formula & case & method & remark & overall barrier (largest rise from any state to a later one, desorption included) [eV] \\
\hline
amorphous SiO$_{2}$ surface with an OH density of 4.1 nm⁻² & etch step (*O)2SiF(OH) + HF(g) + NH3(g) → (*O)SiF2(OH) + *OH + NH3(g) (HF breaking the Si-O back bond, with NH3 as the proton's relay), starting geometry around one Si atom: Si-F bond of 1.59 Å, Si-O bonds of 1.59, 1.61 and 1.63 Å, in a cell of 1.45 nm² & rev-vdW-DF2//r2SCAN+rVV10 & r2SCAN+rVV10 missed its lab check on barriers; a better way to the gas may need less; one patch of a glass that a learned potential made; one site of one small amorphous model; the reference surface relaxed to a lower form; the surface is metastable, as it has a lower form & 1.24 \\
m-HfO$_{2}$($\bar{1}$11) fluorinated to 18.3 F per nm² & ligand transfer F* + NbCl5 → Cl* + NbFCl4, which hands Cl to a top Hf atom (originally bonded to 5 F and 3 O), 1.31 nm² surface cell & r2SCAN+rVV10 & this method missed its lab check on barriers; a higher saddle may lie on the way; the product has a lower form; the starting site has a lower form; the surface is metastable, as it has a lower form & 1.54 \\